Crystal, System, Theory, Remark, Result
"aminated monoclinic HfO2(001), with 3.8 bridging NH2 and 3.8 bridging OH per nm²", "reaction O-H* + Hf(NMe2)4 → O-Hf(NMe2)3* + HNMe2 (Hf(NMe2)4 = tetrakis(dimethylamido)hafnium), 1.06 nm² cell", r²SCAN+rVV10, the slab has a lower form, length of the new Hf-O bond in the product 2.12 Å
bare TiN(100), "reaction Si2Cl6 → Si(SiCl3)Cl2* + Cl* at a full inhibitor layer of aniline (bound by aniline → C6H6N* + ½ H2; 4.5 per nm²), 1.78 nm² cell, gas at 10 Pa", transition-state theory on rev-vdW-DF2//r²SCAN+rVV10, "not checked against measurements; from a constrained structure, not a true saddle; its electronic state is in doubt; the product can fall back, so it assumes a further step that takes 1 s; the top may be a constrained point on the way into the layer; with estimated vibrations", "log10 of the net rate per site in s⁻¹, ignoring competing reactions (250 °C) -25.3; log10 of the net rate per site in s⁻¹, ignoring competing reactions (400 °C) -22.8; log10 of the net rate per site in s⁻¹, ignoring competing reactions (550 °C) -21.1"